DFT results

We ran HSE06 on r²SCAN geometries on a Zn atom (bonded to 4 O; 3.91 Å from the defect) at interstitial H (charge -1; as H on metal; nearest metals Zn at 1.7 Å, Zn at 1.8 Å, Ga at 3.3 Å, In at 3.5 Å and In at 3.6 Å) in low-density amorphous InGaZnO<sub>4</sub> (5.24 g/cm³) (remark: such values missed their lab check; a learned potential made the glass; usually not the lowest form at this charge; includes a lasting rearrangement of the glass) and found that its ⁶⁷Zn quadrupolar coupling constant C_Q is -32.9 MHz.